Calculated properties

1. NaPSe2 [C2/m], neutral Se vacancy (5-fold site), 32-atom cell: DFT-PBE computed widest gap near the Fermi level 0.562 eV, computed gap between filled and empty levels 0.284 eV
2. zinc rhodate (ZnRh$_2$O$_4$) [Fd$\bar{3}$m, cubic], v$_\text{O}^{0}$, 56-atom supercell: hybrid DFT (HSE06) computed widest gap near the Fermi level 2.511 eV, computed gap between filled and empty levels 2.511 eV; vs measured: ZnRh2O4 (Fd-3m): optical gap = 2.1 eV (absorption onset, p-type)
3. SnGe$_3$Se$_2$Te$_2$ [Pm, monoclinic]: PBE0 (remark: doubtful: the step to a band edge, which was taken from another method's bands, may not hold here) computed widest gap near the Fermi level 1.589 eV, computed gap between filled and empty levels 1.589 eV
4. WS2, Sb substituting for S in a sheet, under -2% of biaxial strain in its plane, 1 in 24: DFT-PBE computed widest gap near the Fermi level 1.547 eV, computed gap between filled and empty levels 0.000 eV
5. MgHgZn$_2$Te$_4$ [P$\bar{4}$m2, tetragonal]: DFT-PBEsol computed widest gap near the Fermi level 0.505 eV, computed gap between filled and empty levels 0.505 eV
6. Al$_3$As$_2$Sb [P3m1, trigonal], Ge$_\text{Sb}$, 1/4 substitution: r2SCANh (remark: doubtful) computed widest gap near the Fermi level 0.916 eV, net spin moment of the cell 0.000 μB, largest spin moment on one atom 0.000 μB
7. paratellurite (tellurium(IV) oxide): HSE06@PBE computed widest gap near the Fermi level 4.114 eV, computed gap between filled and empty levels 4.114 eV; vs measured: optical gap = 3.75 eV (α)
8. ordered Cd$_{0.2}$Hg$_{0.8}$S [I$\bar{4}$m2, tetragonal]: HSEsol computed widest gap near the Fermi level 0.596 eV, computed gap between filled and empty levels 0.596 eV
9. ordered Ga$_{0.5}$Al$_{0.5}$N [P3m1, trigonal], Mn$_\text{Al}$ (site 2 of 3), 1/12 substitution: DFT (r2SCAN) computed widest gap near the Fermi level 1.375 eV, computed gap between filled and empty levels 0.000 eV
10. MgLu$_2$S$_4$ [I4$_1$/amd, tetragonal]: PBE0 computed widest gap near the Fermi level 3.648 eV, computed gap between filled and empty levels 3.648 eV
11. CdPtF$_6$ [R$\bar{3}$, rhombohedral], Bi$_\text{Pt}$, 1/4 substitution: HSE06@PBE computed widest gap near the Fermi level 2.614 eV, computed gap between filled and empty levels 1.083 eV, net spin moment of the cell 1 μB, largest spin moment on one atom 0.178 μB
12. α-quartz silicon(IV) oxide [P3$_2$21, trigonal], F$_\text{O}$, 1/18 substitution: DFT-PBEsol computed widest gap near the Fermi level 2.629 eV, computed gap between filled and empty levels 1.510 eV; vs measured: undoped SiO2 (quartz, P3121): band gap = 9.0 eV (approximate)